We ran HSE06@PBE on a (110) film of PbSe (about 9 Å thick, with Ge for the outermost Pb) and found that its E_vac − E_CBM is 4.41 eV.
We ran rev-vdW-DF2 on a (110)-oriented surface of AgYCs2F6 (No. 225) (d_slab = 6.6 Å) and found that its E_vac − E_CBM is 3.38 eV.
We ran PBEsol on a (110)-oriented film of indium antimonide (~9 Å thick) and found that its E_vac − E_CBM is 3.85 eV.
We ran HSE06 on a (010)-oriented surface of SnSi2Ge3 (No. 8) (H-terminated 6.1 Å slab) and found that its E_vac − E_CBM is 2.96 eV.
When the (010) surface of Pb3Sn2S5 (C2/m) (5.8 Å film) is calculated with PBEsol, the E_vac − E_CBM is 3.00 eV.
When the (001) surface of monoclinic HfO2 (P21/c) (10.5 Å film) is calculated with r2SCAN, the E_vac − E_CBM is 2.76 eV. Measurements on HfO2 (phase not stated) find an electron affinity of 2.7 eV.
When a freestanding sheet of boron nitride (No. 187) (3 ML) is calculated with LDA, the E_vac − E_CBM is 1.82 eV. Experiment gives BN (cubic, F-43m) an electron affinity of -0.3 eV.
We ran r2SCAN on a (001)-oriented surface of hafnium diselenide (No. 14) (d_slab = 12.9 Å) and found that its E_vac − E_CBM is 4.33 eV.
When a (11-20)-oriented surface of ordered HgS0.5Se0.5 (No. 156) (d_slab = 4.3 Å) is calculated with HSE06, the E_vac − E_CBM is 3.76 eV.
We ran PBE on the (10-10) surface of wurtzite InN (P63mc) (6.2 Å film) and found that its E_vac − E_CBM is 4.55 eV. In experiments on InN (P63mc), the electron affinity is 5.8 eV (approximate).
We ran PBE on the (110) surface of zinc-blende BP (F-43m) (20.9 Å film) and found that its E_vac − E_CBM is 5.12 eV.
When the (010) surface of SrMgF4 (Cmc21) (22.1 Å film) is calculated with PBE+D3(BJ), the E_vac − E_CBM is 1.61 eV.
We ran r2SCAN+D3(BJ) on a freestanding sheet of alpha-gallium telluride (1-layer slab) and found that its E_vac − E_CBM is 3.42 eV.
When a (100)-oriented surface of Cd3SeS2 (No. 44) (d_slab = 10.4 Å) is calculated with r2SCAN, the E_vac − E_CBM is 4.24 eV.
We ran LDA on a freestanding sheet of antimony trisulfide (No. 62) (1-layer slab) and found that its E_vac − E_CBM is 4.38 eV.
We ran rev-vdW-DF2 on a freestanding sheet of ordered PbTe0.5Se0.5 and found that its E_vac − E_CBM is 3.41 eV.
We ran r2SCAN on a (11-20)-oriented surface of wurtzite Si0.5Ge0.5 (No. 186) (H-terminated 5.9 Å slab) and found that its E_vac − E_CBM is 2.76 eV.
We ran vdW-DF on the (100) surface of Sn2SSe (Pmn21) (6.2 Å film) and found that its E_vac − E_CBM is 4.28 eV.
We ran PBEsol on the (11-20) surface of Ga5P3As2 (R3m) (5.9 Å film) and found that its E_vac − E_CBM is 4.99 eV.
When a (001)-oriented film of zirconia (approximately 8 Å thick, with Sn on the outermost Zr sites) is calculated with PBE, the E_vac − E_CBM is 4.52 eV.
When a (001)-oriented surface of GaCsS2-mC16 (No. 15) (d_slab = 8.3 Å) is calculated with vdW-DF-cx, the E_vac − E_CBM is 2.78 eV.
When the (11-20) surface of LaYO3 (P3m1) (5.7 Å film) is calculated with PBE0@PBE, the E_vac − E_CBM is 0.83 eV.
We ran r2SCAN on a (100)-oriented surface of ordered InP0.8As0.2 (No. 119) (d_slab = 4.2 Å) and found that its E_vac − E_CBM is 3.49 eV.
We ran LDA on a freestanding sheet of WSeTe (No. 164) (3 ML) (remark: doubtful) and found that its E_vac − E_CBM is 3.70 eV.
We ran PBE on a (11-20)-oriented surface of ordered Hg0.5Zn0.5Se (No. 156) (d_slab = 6.2 Å) and found that its E_vac − E_CBM is 4.14 eV.
When a sheet of Ge2SSe (Pmc21) (2 layers) is calculated with r2SCAN, the E_vac − E_CBM is 3.45 eV.
We ran PBEsol on a (010)-oriented surface of Zn2MgO3 (No. 44) (d_slab = 19.4 Å) and found that its E_vac − E_CBM is 4.72 eV.
We ran WC on a (100)-oriented surface of ordered In0.5Ga0.5S (No. 31) (d_slab = 5.7 Å) and found that its E_vac − E_CBM is 4.75 eV.
We ran r2SCAN on the (11-20) surface of YTeCl (P63mc) (4.2 Å film) and found that its E_vac − E_CBM is 3.63 eV.
We ran PBEsol+D3(BJ) on a (100)-oriented surface of Ag2GeS3 (No. 36) (d_slab = 17.5 Å) and found that its E_vac − E_CBM is 4.61 eV.
When a freestanding sheet of ordered Sb2S1.5Se0.5Te is calculated with PBE (remark: doubtful), the E_vac − E_CBM is 4.49 eV.
We ran HSE06@PBE on the (11-20) surface of MgCdS2 (P3m1) (4.0 Å film) and found that its E_vac − E_CBM is 3.15 eV.